Calculated properties

formula  system  functional  remark  result
amorphous SiO2 surface bearing 4.1 OH groups per nm²  bis(cyclopentadienyl)ruthenium adsorbed on a full inhibitor layer of (dimethylamino)trimethylsilane (bound by SiMe3(NMe2) + H* → SiC3H9* + C2H7N; 2.8 per nm²), 10 Pa gas pressure, 1.45 nm² cell  transition-state theory on optB88-vdW//r2SCAN+rVV10  not checked against measurements; one patch of a glass that a learned potential made; the slab has a lower form; with estimated vibrations  log10 of the equilibrium fractional coverage by the intact molecule, ignoring reactions (250 °C) -6.3
amorphous MoO3 with 4.1 OH per nm² (a model of molybdenum's native oxide)  MoCl5 adsorbed on a full inhibitor layer of 3-hexyne (bound by hexyne + H* → C6H11*; 2.7 per nm²), less one molecule per cell,, 1.46 nm² cell, gas at 10 Pa  transition-state theory on rev-vdW-DF2//r2SCAN+rVV10  not checked against measurements; one patch of a glass that a learned potential made; with estimated vibrations  log10 of the equilibrium fractional coverage by the intact molecule, ignoring reactions (400 °C) -9.8
bare W(110)  tetrakis(dimethylamido)hafnium adsorbed on a full inhibitor layer of butanoic acid (bound by nPrCOOH → C4H7O* + O* + ½ H2; 4.0 per nm²), 1.48 nm² cell, gas at 10 Pa  transition-state theory on r2SCAN+rVV10  not checked against measurements; with estimated vibrations  log10 of the equilibrium fractional coverage by the intact molecule, ignoring reactions (250 °C) -6.7
bare (0001) face of ruthenium  TiBr4 adsorbed, 10 Pa gas pressure, 1.01 nm² cell  transition-state theory on rev-vdW-DF2//r2SCAN+rVV10  this method missed its lab check on desorption; the adsorbed molecule has a nearly broken bond  log10 of the equilibrium fractional coverage by the intact molecule, ignoring reactions (250 °C) 0.0
clean TiN(100)  RuO4 adsorbed on a full inhibitor layer of CF3COOH (bound by CF3COOH → C2O2F3* + ½ H2; 5.6 per nm²), less one molecule per cell,, 10 Pa gas pressure, 1.78 nm² cell  transition-state theory on r2SCAN+rVV10  not checked against measurements; with estimated vibrations  log10 of the equilibrium fractional coverage by the intact molecule, ignoring reactions (250 °C) 0.0
amorphous Si3N4 with 4.3 NH2 and 4.3 NH per nm²  bis(ethylbenzene)molybdenum adsorbed on a full inhibitor layer of acetic acid (bound by AcOH + NH2* → C2H3O2* + NH3; 4.3 per nm²), 1.16 nm² cell, gas at 10 Pa  transition-state theory on optB88-vdW//r2SCAN+rVV10  not checked against measurements; crowded by its periodic images; one patch of a glass that a learned potential made; the slab has a lower form; with estimated vibrations  log10 of the equilibrium fractional coverage by the intact molecule, ignoring reactions (250 °C) -3.6
amorphous Al2O3 with 7.2 OH per nm²  HfCl4 adsorbed on a full inhibitor layer of acetic acid (bound by AcOH + OH* → C2H3O2* + H2O; 5.4 per nm²), less one molecule per cell,, 1.11 nm² cell, gas at 10 Pa  transition-state theory on HSE06-D3(BJ)//r2SCAN+rVV10  not checked against measurements; one patch of a glass that a learned potential made; the reference layer relaxed to a lower form; the slab has a lower form; with estimated vibrations  log10 of the equilibrium fractional coverage by the intact molecule, ignoring reactions (250 °C) 0.0
amorphous HfO2 surface bearing 6.7 OH groups per nm²  H2 adsorbed on a full inhibitor layer of butanethiol (bound by BuSH + OH* → C4H9S* + H2O; 3.3 per nm²), 10 Pa gas pressure, 1.19 nm² cell  transition-state theory on r2SCAN+rVV10  this method missed its lab check on layers' densities and losses; one patch of a glass that a learned potential made  log10 of the equilibrium fractional coverage by the intact molecule, ignoring reactions (250 °C) -8.2
bare (110) face of molybdenum  dicarbonyl(cyclopentadienyl)(ethyl)ruthenium adsorbed, 10 Pa gas pressure, 1.12 nm² cell  transition-state theory on optB88-vdW//r2SCAN+rVV10  not checked against measurements  log10 of the equilibrium fractional coverage by the intact molecule, ignoring reactions (250 °C) 0.0
amorphous TiO2 with 4.1 OH per nm²  H2O adsorbed on a full inhibitor layer of acetic acid (bound by AcOH + OH* → C2H3O2* + H2O; 4.1 per nm²), 1.46 nm² cell, gas at 10 Pa  transition-state theory on r2SCAN+rVV10  this method missed its lab check on layers' densities and losses; includes a rearrangement of the surface; one patch of a glass that a learned potential made  log10 of the equilibrium fractional coverage by the intact molecule, ignoring reactions (250 °C) -6.2
hydroxylated monoclinic ZrO2(-111), with 4.5 bridging OH per nm²  bis(cyclopentadienyl)ruthenium adsorbed, 1.33 nm² cell, gas at 10 Pa  transition-state theory on r2SCAN+rVV10  not checked against measurements  log10 of the equilibrium fractional coverage by the intact molecule, ignoring reactions (250 °C) -5.1
bare (111) face of copper  tetrakis(dimethylamido)hafnium adsorbed on a full inhibitor layer of hexanethiol (bound by HexSH → C6H13S* + ½ H2; 6.1 per nm²), 10 Pa gas pressure, 1.48 nm² cell  transition-state theory on r2SCAN+rVV10  not checked against measurements; with estimated vibrations  log10 of the equilibrium fractional coverage by the intact molecule, ignoring reactions (250 °C) -11.5